Simulation summary

| compound | symmetry | system | method | result |
|---|---|---|---|---|
| CrNbS2Se2 | P2/m | -2.4% [010] uniaxial strain | rev-vdW-DF2 | near-Fermi-level density of states (DOS, window half-width ≈ 0.2 eV) 0.449 states/eV per atom; degree of spin polarisation around E_F 15.65 %; max. atomic spin moment m_s 2.337 μ_B; strain-induced change in total energy 4.496 meV/atom; uniaxial stress (+ tensile, − compressive) -2.890 GPa |
| NiBi4 | P4/nbm | - | MACE-MPA-0 (machine-learned potential) | lowest zone-center optical phonon frequency (negative if imaginary) 13.06 cm-1 |
| PbO | - | sheet | LDA | CBM depth below vacuum 2.33 eV |
| RuAs4 | P-1 | - | PBE | hole effective mass (harmonic mean over directions) 0.548 mₑ |
| Ag3LiS2 | Ibam | - | mBJ | calculated direct band gap 2.342 eV |
| Ta2VSi6 | C222 | biaxially strained by +3% in the (001) plane, cell otherwise fixed | LDA | near-Fermi-level density of states (DOS, window half-width ≈ 0.2 eV) 0.403 states/eV per atom |
| Pt2Ni2GeSi3 | Pm | - | PET-OMat-S (machine-learned potential) | atomic volume 14.1 Å^3/atom |
| CoNi3Si4 | Pmc2_1 | +0.8% isotropic strain within the (001) plane | PBE | longest Si–X distance (X = first-shell neighbor) 2.649 angstrom; (001) out-of-plane strain -0.783 % |